Simulation summary

Ca2PtGa12 [P4/mmm, no. 123] by r²SCAN -> DOS at the Fermi level (SOC included) 0.25 per eV per atom
AgNiTe [F-43m, no. 216] by r²SCAN -> DOS at the Fermi level (SOC included) 0.60 per eV per atom
Mn2CuSb3 [P-4m2, no. 115] by r²SCAN -> DOS at the Fermi level (SOC included) 0.51 per eV per atom
DyAgPb [P6_3mc, no. 186] by r²SCAN -> DOS at the Fermi level (SOC included) 0.12 per eV per atom
Y2PtSe [Cmcm, no. 63] by r²SCAN -> DOS at the Fermi level (SOC included) 0.62 per eV per atom
Zr3Co2Au3 [P-62m, no. 189] by r²SCAN -> DOS at the Fermi level (SOC included) 0.54 per eV per atom
Ta6CoSn2 [P-62m, no. 189] by r²SCAN -> DOS at the Fermi level (SOC included) 0.46 per eV per atom
ScPtGe [P6_3mc, no. 186] by r²SCAN -> DOS at the Fermi level (SOC included) 0.52 per eV per atom
Hf2TiNi2Pd2As4 [Pm, no. 6] by r²SCAN -> DOS at the Fermi level (SOC included) 0.09 per eV per atom
Mg14CrSb [P-6m2, no. 187] by r²SCAN -> DOS at the Fermi level (SOC included) 0.38 per eV per atom
YMg3Ir [P21/m] by r²SCAN -> DOS at the Fermi level (SOC included) 0.57 per eV per atom, cohesive energy with SOC 3.50 eV atom⁻¹
La3Ni2PtZn3 [P-62m, no. 189] by r²SCAN -> DOS at the Fermi level (SOC included) 0.71 per eV per atom, cohesive energy with SOC 3.89 eV atom⁻¹
ZrNiAu [I4mm, no. 107] by r²SCAN -> DOS at the Fermi level (SOC included) 0.39 per eV per atom
Ca2Cu2Sn [Immm, no. 71] by r²SCAN -> DOS at the Fermi level (SOC included) 0.29 per eV per atom
Sc2Pt2Ga [C2/c, no. 15] by r²SCAN -> DOS at the Fermi level (SOC included) 0.55 per eV per atom
La2Au2Sb [P4/mbm] by r2SCAN+rVV10 -> DOS at the Fermi level (SOC included) 0.47 per eV per atom
Ta2CoRh5 [Pbam, no. 55] by r²SCAN -> DOS at the Fermi level (SOC included) 0.49 per eV per atom, cohesive energy with SOC 6.30 eV atom⁻¹
Ba2Au4GaSi3 [P-4m2, no. 115] by r²SCAN -> DOS at the Fermi level (SOC included) 0.43 per eV per atom
La6RuPdPt2 [R3, no. 146] by r²SCAN -> DOS at the Fermi level (SOC included) 0.79 per eV per atom
Rh2HfAl [P4/mmm, no. 123] by r²SCAN -> DOS at the Fermi level (SOC included) 0.40 per eV per atom, cohesive energy with SOC 6.05 eV atom⁻¹
Mg3Ta2Al18 [Fd-3m, no. 227] by r²SCAN -> DOS at the Fermi level (SOC included) 0.33 per eV per atom, cohesive energy with SOC 3.82 eV atom⁻¹
HfZr3C2Sb2 [P3m1] by r²SCAN -> DOS at the Fermi level (SOC included) 0.48 per eV per atom
Sc2AuGe [P2_1/m, no. 11] by r²SCAN -> DOS at the Fermi level (SOC included) 0.64 per eV per atom
NiRuSb4 [P2/m, no. 10] by r²SCAN -> DOS at the Fermi level (SOC included) 0.21 per eV per atom